Calculations on tetragonal ZrNiCuSi2 in I-4m2, tetragonal with hybrid DFT (HSE06) yield a DOS within ~0.2 eV of EF of 0.197 states/eV per atom, an arithmetic mean of the Voigt and Reuss shear moduli of 95.06 GPa, a Young's modulus (Voigt–Reuss–Hill average) of 240.3 GPa, an elastic stiffness c11 of 266.2 GPa, an elastic stiffness c12 of 108.6 GPa and an elastic stiffness c13 of 123.4 GPa. With DFT (r2SCAN), we obtain for trigonal CsKRb2Te2 in P-3m1, trigonal a hole eff. mass (directional harmonic avg.) of 0.589 m_e, an arithmetic mean of the Voigt and Reuss shear moduli of 5.91 GPa, a Young's modulus (Voigt–Reuss–Hill average) of 15.47 GPa, an elastic stiffness c11 of 28.02 GPa and an elastic stiffness c12 of 19.14 GPa.